Calculated properties

cubic platinum dialuminide (PtAl$_{2}$) (Fm$\bar{3}$m, no. 225), vanadium replacing Pt by r²SCAN => Bader charge on V -0.58 e, magnetic moment on the V atom 2.78 Bohr magnetons, trace of the relaxation volume tensor 6.1 Å³, d$_{min}$(V-Al) 2.64 Å
trigonal niobium subnitride (Nb$_{2}$N) (P$\bar{3}$1m, no. 162), added V atom, having replaced one N by kick-out, that N pushed off its site by r²SCAN => Bader charge on V -0.25 e, magnetic moment on the V atom 0 Bohr magnetons, trace of the relaxation volume tensor 16.8 Å³, d$_{min}$(V-N) 2.18 Å, d$_{min}$(V-Nb) 2.39 Å
tetragonal ditungsten nitride (W$_{2}$N) (I4$_{1}$/amd, no. 141), migration of the vanadium interstitial by r²SCAN => q$_{Bader}$(V) at the transition state 0.68 e, local magnetic moment on V in the transition state 0 Bohr magnetons, V$_{rel}$ (saddle point) 19.1 Å³, shortest V-N interatomic distance at the saddle point 1.97 Å, shortest V-W interatomic distance at the saddle point 2.13 Å
single interstitial V atom in a-Ta$_{50}$C$_{25}$N$_{25}$, initial guess: largest voids, structure relaxed, mean across sites by r²SCAN (remark: a learned potential made the glass) => Bader charge of V at rest 1.05 e, volume enclosed by the zero-flux surfaces around V at its equilibrium site 9.8 Å³, atomic magnetic moment of V at a local energy minimum 0.3 Bohr magnetons, equilibrium distance between V and the closest atom 2.03 Å